Calculated properties

clean β-Si$_{3}$N$_{4}$(10$\bar{1}$0) surface, etch step HCl(g) → Cl (on 1 Si) + H (on 1 N) (HCl splitting its H-Cl bond, starting over Si and N), cell area 1.32 nm² by transition-state theory on RPBE//r2SCAN+rVV10 (remark: not checked against measurements; a barrierless path may exist) -> log10 of the forward rate constant (s⁻¹) at 25 °C, starting from the adsorbed reactant 10.8, log10 of the forward rate constant (s⁻¹) at 250 °C, starting from the adsorbed reactant 11.5
clean Si(001)-2×1, with one Ge atom in the nearest like top site that isn't bonded to the site, reaction GeH4(g) → GeH3* + H* (dissociative adsorption) at the two atoms of one dimer (bare Si and bare Si), 2.36 nm² cell by transition-state theory on r2SCAN+rVV10 (remark: this method missed its lab check on barriers) -> base-10 logarithm of the rate constant (s⁻¹) at 800 °C, with the adsorbed state as the initial state 10.5, base-10 logarithm of the rate constant (s⁻¹) at 1000 °C, with the adsorbed state as the initial state 10.8